{"compound": "tetragonal GeO₂", "system": "vanadium-on-germanium substitution, charge -1, spin 1, about D2h symmetry, nucleus: V with 6 O at 1.97 Å, part of the defect and with the most spin", "method": "hybrid DFT (HSE06)", "remark": "transition-metal guests' couplings missed their lab check; the orbital term is left out, and may be large", "isotropic ⁵¹V hyperfine coupling a [MHz]": -123, "axial ⁵¹V hyperfine coupling b (A∥ = a + 2b) [MHz]": 35.4}
{"compound": "gas-phase dissociative electron attachment e⁻ + Ni(MeCp)F → Ni(MeCp)⁻ + F", "method": "CCSD(T)//ωB97X-D3(BJ)", "remark": "not checked against measurements; a ground state's spin is unsure", "thermochemical threshold energy at 0 K [eV]": 4.55}